First-principles data

r²SCAN + SOC run on C2H8Li2N10O3 (P-1), holes (remark: The holes are so heavy that they may hop rather than move in bands, which the calculation assumes) finished: highest power factor over relaxation time (300 K) = 2.7 ×10¹⁰ W/(m K² s), highest power factor over relaxation time (600 K) = 1.8 ×10¹⁰ W/(m K² s), highest power factor over relaxation time (900 K) = 1.8 ×10¹⁰ W/(m K² s)
HSE06 + SOC run on BaMg2Al2N4 (Cm, monoclinic), holes in the valence band finished: Seebeck coefficient at 300 K (doping 1e+18 per cm³) = 596 μV/K, Seebeck coefficient at 300 K (doping 1e+19 per cm³) = 398 μV/K, Seebeck coefficient at 300 K (doping 1e+20 per cm³) = 211 μV/K, Seebeck coefficient at 300 K (doping 1e+21 per cm³) = 82 μV/K
DFT (r2SCAN) run on SD-Li2PO2N, absolute temperature 300 K finished: median free path (heat carriers) = 56 nm, median speed (heat carriers) = 4.4 km/s, median lifetime (heat carriers) = 12 ps
DFT (r2SCAN) run on double perovskite NaLa2RuO6 finished: rms displacement at 298 K (Ru, a) = 0.062 Å, rms displacement at 298 K (Ru, b) = 0.062 Å, rms displacement at 298 K (Ru, c) = 0.061 Å, rms displacement at 298 K (O, a) = 0.090 Å, rms displacement at 298 K (O, b) = 0.089 Å, rms displacement at 298 K (O, c) = 0.091 Å